DFT results

## (101) face of α-cristobalite (SiO$_{2}$) bearing 4.9 single silanols (≡Si–OH) per square nanometre, reaction O-In(NMe2)2* + H2O → O-In(NMe2)(OH)* + HNMe2 (co-reactant's ligand exchange; following O-H* + In(NMe2)3 → O-In(NMe2)2* + HNMe2; the grafted In is bonded to one O and one OH of the surface), 1.63 nm² cell
HSE06-D3(BJ)//r2SCAN+rVV10 results
remark: not checked against measurements; the starting surface has a lower form
E$_{ads}$ before reaction (negative = bound): -0.75 eV
E$_{rxn}$ (non-interacting reactants to non-interacting products): -0.16 eV
ΔE$_{rxn}$ from separated reactants to products still adsorbed on the surface: -0.94 eV
ΔE$_{des}$ (gaseous product): 0.78 eV